First-principles data

crystal	functional	remark	result
a single Cr adatom at a close-packed step of Cu(100)	transition-state theory on r2SCAN+rVV10	this method missed its lab check on barriers	rate per path of hopping along the step's foot (25 °C) 2.1e+08 s⁻¹; rate per path of hopping along the step's foot (100 °C) 1.4e+09 s⁻¹; rate per path of hopping along the step's foot (250 °C) 1.3e+10 s⁻¹; rate per path of hopping along the step's foot (400 °C) 4.3e+10 s⁻¹
lone Pt adatom at a square-microfaceted A step on Zn(0001)	transition-state theory on PBEsol	the same calculation in r2SCAN+rVV10 missed its lab check on barriers; the adatom is metastable, as it's lower once it enters or rearranges the surface; probably depends on the cell's size; the prefactor is assumed, and may be tenfold off	rate per path of hopping along the step's foot (25 °C) 1.6e+10 s⁻¹; rate per path of hopping along the step's foot (100 °C) 6.7e+10 s⁻¹; rate per path of hopping along the step's foot (250 °C) 3.7e+11 s⁻¹
single Au adatom at a close-packed step on vicinal Al(100)	transition-state theory on r2SCAN+rVV10	this method missed its lab check on barriers	rate per path of hopping along the step's foot (25 °C) 610 s⁻¹; rate per path of hopping along the step's foot (100 °C) 53000 s⁻¹; rate per path of hopping along the step's foot (250 °C) 8.6e+06 s⁻¹; rate per path of hopping along the step's foot (400 °C) 1.4e+08 s⁻¹
isolated Ir atom adsorbed at the B-type ledge of Re(0001) (triangular microfacet geometry)	transition-state theory on PBEsol with r2SCAN+rVV10's prefactor	the same calculation in r2SCAN+rVV10 missed its lab check on barriers	rate per path of hopping along the step's foot (25 °C) 0.012 s⁻¹; rate per path of hopping along the step's foot (100 °C) 7.7 s⁻¹; rate per path of hopping along the step's foot (250 °C) 13000 s⁻¹; rate per path of hopping along the step's foot (400 °C) 770000 s⁻¹